DFT results

compound & symmetry & system & functional & remark & result \\
\hline
ordered ReAlGe0.5Si0.5 & Amm2 & - & r2SCAN meta-GGA & - & density 10.53 g/cm³; cohesive energy 5.43 eV/atom \\
Cu6PtO8 & C2/m & - & r2SCAN meta-GGA & - & energy of formation -0.67 eV per atom \\
CuN2S2Zr2 & P2/m & - & DFT (PBEsol) & - & bulk modulus 116 GPa \\
SSeTa5 & I4mm & - & r2SCAN+rVV10 & - & net moment 0.00 μB per atom \\
MgBeTe2 & I-42d & - & r2SCAN meta-GGA & - & net moment 0.00 μB per atom \\
Ac7BaSb5SeTe2 & Pmmm & - & r2SCAN+rVV10 & - & energy of formation -1.71 eV per atom \\
AgCs2I6Sc & I4/m & - & r2SCAN meta-GGA & - & volume 41.5 Å³ per atom \\
As4Li3O12 & P-1 & - & r2SCAN+rVV10 & - & density 4.66 g/cm³; energy above competing phases 90 meV/atom; cohesive energy 4.24 eV/atom \\
As3Au2(010) surface & C2/m & slab: large & BEEF-vdW, on RPBE's structures & - & adsorption energy of COOH by BEEF-vdW -0.44 eV; adsorption energy of HCOO by BEEF-vdW -0.54 eV; adsorption energy of COOH less that of HCOO by BEEF-vdW 0.11 eV \\
Ir2ZnZr & P4/mmm & - & r2SCAN meta-GGA & - & bulk modulus 219 GPa \\
Hg2Ir2O7 & Fd-3m & - & r2SCAN meta-GGA & - & bulk modulus 192 GPa \\
Na2MoO4 & Fd-3m & - & r2SCAN+U+rVV10 & - & bulk modulus 64 GPa \\
IrO6W & P21/c & - & r2SCAN meta-GGA & - & elongation of the equilibrium shape 1; flatness of the equilibrium shape 1.33; share of the equilibrium shape on its main form of face 44 %; mean surface energy of the equilibrium shape 0.71 J/m²; formation energy of a 5 nm particle -1.325 eV per atom; sphericity of the equilibrium shape 0.87 \\
Ba3Lu2O6 & I4/mmm & - & the study of doping limits (r2SCAN, against HSE06's band edges) & - & p-type doping limit above the valence-band top 0.41 eV; n-type doping limit below the conduction-band bottom 0.18 eV \\
CsFeOsSc4Te2 & Pmm2 & - & r2SCAN meta-GGA & - & volume 26.9 Å³ per atom \\
Sb2SiZn & I-42d & - & r2SCAN meta-GGA & - & density 5.10 g/cm³; energy above competing phases 47 meV/atom; cohesive energy 2.82 eV/atom \\
CaSe2Tl2 & R-3m & substitutional Na on the Ca site & a hydrogen-like model (on r2SCAN+rVV10's band mass) & a hydrogen-like estimate & defect's acceptor level, above the valence-band top 0.02 eV; defect's deepest level, from the nearer band edge 0.02 eV \\
N4Ta2Zr3(10-13) surface & P63/mmc & - & r2SCAN meta-GGA & - & surface energy 2.26 J/m² \\
BaLaNaO6W & Pnnn & - & r2SCAN meta-GGA & - & energy of formation -2.86 eV per atom \\
Zr3As2 & Pnma & (201) surface & r2SCAN meta-GGA & - & work function 3.62 eV \\
ScCu2P2 & I4/mmm & - & r2SCAN meta-GGA & - & density 5.43 g/cm³; cohesive energy 4.30 eV/atom; states at Fermi level 0.35 per eV per atom \\
Al3FeO24Pb4Sr4V4 & P-43m & - & HSE06 hybrid DFT & - & largest atomic moment 4.00 μB; magnetisation 0.00 T; lead of parallel spins over the best other order -25 meV per magnetic atom \\
Ag4O13Ru4 & P2/c & - & r2SCAN meta-GGA & - & density 6.73 g/cm³; energy above competing phases 32 meV/atom; cohesive energy 4.24 eV/atom; states at Fermi level 0.31 per eV per atom \\
CsLiHfTeS2 & Cmcm & no spin & r2SCAN+rVV10 & - & energy of formation -1.49 eV per atom \\
Pd21Rh3Y8 & Fm-3m & - & r2SCAN meta-GGA & - & shear modulus 58 GPa; Young's modulus 154 GPa \\
MgSe(150) surface & Cmcm & - & r2SCAN meta-GGA & - & ionization potential 5.57 eV \\
SrB2O4 & Pbcn & - & r2SCAN meta-GGA & - & mean surface energy of the equilibrium shape 0.59 J/m²; share of the equilibrium shape on its main form of face 43 %; flatness of the equilibrium shape 1.76; elongation of the equilibrium shape 1.25; sphericity of the equilibrium shape 0.81; formation energy of a 5 nm particle -2.849 eV per atom \\
Cu3MnRb6S8Se4Ta2 & Fddd & neutral vacancy on the Cu sublattice, Cu-rich & r2SCAN meta-GGA & - & defect formation energy 1.71 eV \\
As12Ga10Mg3 & P3m1 & compare: mixture & BEEF-vdW against the same mixture relaxed again & - & energy in BEEF-vdW above the mixture of its competing phases 34 meV per atom \\
NdMg3 & Fm-3m & - & r2SCAN meta-GGA & - & bulk modulus 41 GPa \\
ordered Mg0.5Hg0.5Te(01-18) surface & R3m & - & r2SCAN+rVV10 & - & surface energy 0.36 J/m² \\
GdGe6In11SeTe35 & P1 & - & r2SCAN+rVV10 & - & density 5.26 g/cm³; energy above competing phases 138 meV/atom; cohesive energy 2.95 eV/atom \\